Calculated properties

Within rSCAN, ScInN2 [P4/mmm, No. 123] (remark: doubtful) is found to have a hole mass (harmonic mean over directions) of 0.526 m_e. Within PBEsol, wurtzite-derived magnesium germanium nitride is found to have a hole mass (harmonic mean over directions) of 0.567 m_e. Mg4CdSe5 [R3m] was studied in r2SCAN, where its hole mass (harmonic mean over directions) equals 0.524 m_e. Within LDA, lithium metagallate [P4/mmm, No. 123] (uniaxial [001] strain of -1.6%) (remark: doubtful) is found to have a hole mass (harmonic mean over directions) of 1.133 m_e. spinel ZnSc2O4 was studied in PBEsol, where its hole mass (harmonic mean over directions) equals 0.926 m_e, its shear modulus (Hill average) equals 75.98 GPa, its Young's modulus (Hill average) equals 197.1 GPa, its elastic constant C11 equals 240.1 GPa and its elastic constant C12 equals 122.4 GPa. Within GLLB-SC, an atomically thin sheet of BiSbSeTe2 (+4.5% in-plane uniaxial strain perpendicular to the shortest lattice vector, other dimensions fixed) is found to have a hole mass (harmonic mean over directions) of 0.484 m_e. Within SCAN, zinc silicon nitride [R3m, No. 160] is found to have a hole mass (harmonic mean over directions) of 0.662 m_e. Within PBE+D3(BJ), WMo3S3Se5 [P3m1, No. 156] (+3% biaxial (0001) strain at constant perpendicular cell length) is found to have a hole mass (harmonic mean over directions) of 0.876 m_e, an energy relative to the unstrained cell of 24.73 meV/atom and a mean in-plane stress, positive in tension of 6.732 GPa.